DFT results

PBEsol predicts that body-centered cubic Mg has a unit-cell edge length a of 3.555 angstrom, a density of 1.797 g/cm^3, a mean NN distance of 3.078 angstrom and a Mg–neighbour distance averaged over the 8 closest atoms of 3.078 angstrom. As measured, Mg (phase not stated) has a density of 1.74 g/cm³ (hexagonal).
LDA predicts that the (100) surface of Au-Ga compound AuGa (space group No. 62) (15.5 Å film) (remark: doubtful: it includes the strain energy of another functional's geometry) has a specific surface energy of 1.20 J/m².
PW91 gives the rhombohedral Sb (0001) surface (14.7 Å film) a near-Fermi-level density of states (DOS, window half-width ≈ 0.2 eV) of 0.108 states/eV per atom.
PBE predicts that a substitutional Te impurity at the Br site in a sheet of Y2C2IBr (1 in 4) has a unit-cell edge length a of 3.888 angstrom, a lattice constant b of 7.179 angstrom, a height difference Δz between the highest and lowest atoms of 6.995 angstrom, an average nearest-neighbor distance at the 3-coordinate dopant site of 3.015 angstrom and a ΔA_atom/A_atom of 0.970 %.
r2SCAN predicts that Ag substituting for Cu in HgBa2CuO4 (space group P4/mmm) (1 in 4) has a near-Fermi-level density of states (DOS, window half-width ≈ 0.4 eV) of 0.091 states/eV per atom.
PBE predicts that KRb5F6 (potassium rubidium fluoride) (space group No. 12) has a CBM effective mass of 0.48 mₑ.
PBE+rVV10L gives TiTaC (space group Imma) a near-Fermi-level density of states (DOS, window half-width ≈ 0.4 eV) of 0.624 states/eV per atom.
PBE predicts that WMo3S8 (tungsten molybdenum sulfide) (space group No. 8) has a hole conductivity effective mass (directional harmonic mean) of 0.715 mₑ.